First-principles data

| Crystal | Symmetry | System | Functional | Remark | Result |
|---|---|---|---|---|---|
| GaAs:Te (F-43m, N_Te = 3.4×10²⁰ cm⁻³, 1.56% of As sites) | - | periodic array of neutral dopants, at the undoped r2SCAN lattice, no spin-orbit coupling | LAK on r2SCAN geometries | not checked against measurements | Fermi level above the conduction band edge (undoped host with as many electrons in rigid bands) 0.479 eV; density of states at the Fermi level (undoped host with as many electrons in rigid bands) 2.5e+21 per eV per cm³ |
| B1-SrO/B1-BaO (001) superlattice | - | 1 and 1 cation planes in turn, stress-free | r2SCAN+rVV10 | not checked against measurements | energy relative to 0.5 rock-salt SrO + 0.5 rock-salt BaO 106.5 meV per formula unit |
| gas-phase reaction Ir(MeCp)(cod) → IrH(cod) + cyclo[C(CH2)CHCHCHCH] | - | cod: 1,5-cyclooctadiene | ωB97M-V//PBE0-D3(BJ) | not checked against measurements | reaction enthalpy at 298 K 371.0 kJ/mol |
| GaN (gallium nitride) | - | Be<sub>Ga</sub>–H<sub>i</sub> center, charge 0, C3v symmetry, local vibrational mode: the 3rd highest of 5, in a phonon gap | PBEsol at r2SCAN's lattice | its lab check passed, but had no case like this | harmonic wavenumber 509 cm-1 |
| trigonal lithium niobate | - | point defect Cl<sub>O</sub> | DD-RSH-CAM | this method missed its lab check on levels | zero phonon line (hole capture at charge 0) 5.15 eV; relaxation energy (hole capture at charge 0) 1.10 eV; mean phonon energy (hole capture at charge 0) 85 meV; lower bound on the Huang Rhys factor (hole capture at charge 0) 13.0; classical barrier to nonradiative capture (hole capture at charge 0) 3.73 eV; emission peak if radiative (hole capture at charge 0) 4.05 eV |
| aqueous cleavage of the Si-O bond of Si(OH)2-O in the ring Si(OH)2O(Si(OH)2O) (a cluster model of strained SiO2) by H3PO4 | - | 3 further explicit waters, etchant at 1 mol/L, associative path | B3LYP-D4/C-PCM | this method missed its lab check | Gibbs energy rise at 25 °C (between the two points that set ωB97M-V's barrier) -6.2 kJ/mol |
| N at 3.2 atoms per nm² sandwiched by CsCl-type RuAl(110) on either side | - | listed from the bottom up, close-packed rows parallel | DFT-r2SCAN | an idealized interface; a lower structure may exist | net Bader charge per area of the N -5.6 e/nm² |
| cubic boron arsenide | - | point defect H<sub>i</sub>, charge -1, no free-carrier scattering, 1e20 defects/cm³ | HSE06 (partly with r2SCAN force constants) + T-matrix and Boltzmann transport | the same calculation in r2SCAN missed its lab check on dopants that give free carriers; from a small supercell, whose images affect the defect strongly | lattice thermal conductivity at 300 K (free paths limited by boundaries to 20 nm) 20.6 W/(m K); lattice thermal conductivity at 300 K (free paths limited by boundaries to 100 nm) 59.6 W/(m K); lattice thermal conductivity at 300 K (free paths limited by boundaries to 1000 nm) 124 W/(m K) |
| cubic Ir (iridium) | Fm-3m | suspended (111)-oriented film, 1.11 nm in thickness,, 5 atomic layers, with 7.8 F atoms/nm² adsorbed in an ordered layer on the top face | DFT-r2SCAN | this method missed its lab check on elements' work functions | work function (mean of the top and bottom faces) 6.56 eV |
| HCl-adsorbed a-InGaZnO<sub>4</sub> (6.0 HCl/nm², initially bare surface) | - | removal of one surface atom as InCl3(g), 1.16 nm² cell | rev-vdW-DF2//r2SCAN+rVV10 | not checked against measurements; a rebuilt layer, which a real surface needn't reach; an upper bound; one patch of a glass that a learned potential made | removal energy (at the easiest site found, with any ligands taken from the surface) 3.14 eV |
| water interstitial (H2O or 2 OH) in amorphous In-Ga-Zn oxide of atomic ratio In:Ga:Zn = 3:1:1 | - | at a site beside a void where it rests at charge 0 as two hydroxyls, with O bonded to In at 2.15 Å, In at 2.19 Å, In at 2.23 Å, and O bonded to Ga at 2.14 Å, In at 2.25 Å, In at 2.32 Å | HISS | a learned potential made the glass; not checked against measurements, and a related check on crystals missed; one site in one model | energy as two hydroxyls less that as the whole molecule -0.85 eV |
| a stack of MoS2, WS2 and WS2 (bottom to top) in AbA CaC BcB stacking | - | sites lettered from the bottom, anions in capitals, strained to a common lattice | r2SCAN+rVV10 | not checked against measurements | lattice constant 3.173 Å; biaxial strain of the MoS2 layer 0.05 %; biaxial strain of the WS2 layer -0.02 %; interlayer binding energy (per interface) 21.98 meV/Å²; electrostatic potential step (vacuum above minus below) 140.3 mV; out-of-plane 2D polarization (positive upward) 1.242 pC/m |
| monoclinic hafnia | P2<sub>1</sub>/c | point defect Ni<sub>i</sub> | DFT-r2SCAN | - | distance from the Ni atom to its nearest neighbour, O (charge +3) 1.85 Å |
| W(110)-(2×1) with 0.5 ML of O in threefold hollow sites | - | surface W atom (bonded to 14 W; 3.4 Å below the surface's top heavy atom; one of 16 alike) | r2SCAN on r2SCAN+rVV10 geometries | - | Bader charge of W (ground state) 0.04 e; Bader charge of W (with the core hole, counting its charge) -0.65 e; range of the initial-state W 4f7/2 shifts over the like atoms (highest less lowest) 0.05 eV |
| GaAs:Se (F-43m, N_Se = 6.9×10²⁰ cm⁻³, 3.12% of As sites) | - | periodic array of neutral dopants, at the undoped r2SCAN lattice, no spin-orbit coupling | TASK on r2SCAN geometries | the same calculation in HSE06 missed its lab check; the sampled k-points may miss some valleys | rise of the absorption edge (undoped host with as many electrons in jellium) 0.710 eV; optical effective mass (undoped host with as many electrons in jellium) 0.208 m_e; unscreened plasma energy (undoped host with as many electrons in jellium) 2.13 eV |
| initially bare wurtzite ZnO(10-10) with 8.9 O/nm² each replaced by 2 F | - | 1.34 nm² cell | RPBE//r2SCAN+rVV10 | - | shift of the vacuum level from the unmodified surface (against the potential deep in the slab) 1.72 eV |
| tetragonal CuAl<sub>2</sub> (copper dialuminide) | I4/mcm | vacancy-mediated molybdenum diffusion, on Al's site, paired with a vacancy of Al | DFT-r2SCAN | - | Bader charge of Mo (at the transition state) -0.40 e; magnetic moment of Mo (at the transition state) 0.0 μB; relaxation volume (at the transition state) -7.7 Å³; shortest Mo-Cu distance (at the transition state) 2.50 Å; shortest Mo-Al distance (at the transition state) 2.73 Å |
| Cl-covered Si(001)-2×1 with rebonded SB steps | - | reaction H(g) + Cl* → HCl(g) (abstraction by a radical) at a surface Si atom that is rebonded to a step, 4.73 nm² cell | r2SCAN+rVV10 | - | H-Cl distance at the transition state (a bond that the reaction forms) 1.68 Å; Si-Cl distance at the transition state (a bond that the reaction breaks) 2.21 Å; lower bound on the transition state's imaginary frequency 667 cm-1 |
| formation of cyclo[C(CH<sub>2</sub>CH<sub>2</sub>)CHCHCHCH]* and H* from adsorbed C5H4Et on Mo(110) | - | - | optB88-vdW//rev-vdW-DF2 | not checked against measurements | reaction energy (each species adsorbed separately) -0.47 eV |
| gaseous Sb(OEt)⁻ | - | anion of: ethoxoantimony | ωB97M-V//ωB97X-D3(BJ) | - | ground-state spin multiplicity 2 |
| gas-phase dissociative ionization e⁻ + Ru(EtCp)(CO)2 → Ru(CO)2⁺ + EtCp + 2 e⁻ | - | - | PBE0-D3(BJ)//ωB97X-D3(BJ) | not checked against measurements | thermochemical threshold energy at 0 K 11.51 eV |
| homonuclear pair of neutral thallium atoms in isolation | - | lowest electronic state found, head-on collision, by centre-of-mass energy | scalar-relativistic CCSD(T) | not checked against measurements; lacks spin-orbit coupling, which matters here | distance of closest approach (at 1 eV) 2.247 Å; distance of closest approach (at 3 eV) 2.097 Å; distance of closest approach (at 10 eV) 1.864 Å; distance of closest approach (at 30 eV) 1.618 Å; distance of closest approach (at 100 eV) 1.338 Å |
| the gas-phase dissociative ionization e⁻ + Co(CO)(NO) → Co(NO) + CO⁺ + 2 e⁻ | - | - | CCSD(T)//ωB97X-D3(BJ) | not checked against measurements; some of this molecule's thresholds have a large triples correction; a ground state's spin is unsure; lacks the spin-orbit correction | thermochemical threshold energy at 0 K 16.12 eV |
| clean (100)-oriented TiN surface | - | reaction [C4H3S]* + Ru(tmm)(CO)3 → [C4H3S]Ru(tmm)(CO)2* + CO (Ru(tmm)(CO)3 = tricarbonyl(trimethylenemethane)ruthenium) at a full inhibitor layer of thiophene (bound by thiophene → C4H3S* + ½ H2; 3.9 per nm²), 1.78 nm² cell | r2SCAN+rVV10 | - | Bader charge of the reacting S atom at the transition state 0.05 e; Bader charge of the reacting Ru atom at the transition state 0.82 e; Bader charge of the reacting C atom at the transition state 1.16 e |
| hydroxylated (101) face of α-cristobalite (SiO<sub>2</sub>) bearing 4.9 Q³ silanols per nm² | - | etch step (*O)3SiCl + HF(g) → (*O)2SiClF + *OH (HF breaking the Si-O back bond), 1.63 nm² cell | HSE06-D3(BJ)//r2SCAN+rVV10 | r2SCAN+rVV10 missed its lab check on barriers | activation barrier (from the adsorbed state) 1.65 eV; transition-state energy (relative to the separated reactants) 1.05 eV; reverse barrier 0.37 eV |
| non-crystalline RuO<sub>2</sub> skin on Ru(0001) carrying 3.8 OH groups per nm² (native oxide of ruthenium, modelled) | - | reaction Ru(tmm)(CO)3 → Ru(tmm)(CO)2* + CO (Ru(tmm)(CO)3 = tricarbonyl(trimethylenemethane)ruthenium), 1.57 nm² cell | optB88-vdW//r2SCAN+rVV10 | r2SCAN+rVV10 missed its lab check on barriers; its electronic state is in doubt; one patch of a glass that a learned potential made; other bonds change too | transition-state energy (relative to the separated reactants) 0.29 eV |
| the aqueous cleavage of the Ge-Si bond of Ge(OSiH3)2(SiH3)-SiH3 (a cluster model of SiGe under its native oxide) by water | - | 3 further explicit waters, in pure water, direct path with no adduct | ωB97M-V/SMD//B3LYP-D4 | this method missed its lab check | Gibbs energy of the reactant complex relative to the separated reactants (25 °C) 21.4 kJ/mol; Gibbs energy of the first transition state relative to the separated reactants (Ge-O forms, Ge-Si breaks and H transfer, 25 °C) 157.9 kJ/mol; Gibbs energy of the intermediate relative to the separated reactants (with the bond broken and a new group on the center, 25 °C) 154.2 kJ/mol; Gibbs energy of the product complex relative to the separated reactants (25 °C) -8.4 kJ/mol |
| Hf<sub>0.5</sub>Zr<sub>0.5</sub>O<sub>2</sub> (Pca2₁) | - | (111) film at +2% biaxial strain, one quasi-random Hf16Zr16O64 cell, uniform polarization reversal through the tetragonal structure | DFT-PBEsol | not checked against measurements | switching barrier 44.9 meV per formula unit; spontaneous polarization (half the charge switched along c) 49.0 μC/cm² |
| CH* → C* + H* on the Si-terminated (10-12) surface of NbSi<sub>2</sub> | - | - | RPBE//rev-vdW-DF2 | - | activation barrier from the adsorbed reactant 1.64 eV |
| polar orthorhombic zirconium dioxide | - | point defect Pb<sub>Zr</sub> | DFT-r2SCAN | this charge state isn't settled | Bader charge of the Pb atom (defect charge +2) 2.20 e |
| the gas-phase reaction Mo(cod)(CO)4 → Mo(CO)4 + cod | - | cod: 1,5-cyclooctadiene | CCSD(T)//PBE0-D3(BJ) | not checked against measurements | bond dissociation enthalpy at 298 K 241.8 kJ/mol |
| Y_Hf + V_O complex at the (010)-plane 180° domain wall in Pca2₁ orthorhombic HfO<sub>2</sub> | - | with the tetragonal pattern kept and the polar layers in register, charge +1, defect at (0, 0, 0) and (-0.25, -0.25, 0.25) of the non-polar parent's cell, 3-fold O site, one defect per 53 Å² of wall | LDA on r2SCAN+rVV10 geometries | not checked against measurements; uncorrected for its images' field, which can attract the wall | size of its energy difference between the two domains 0.098 eV |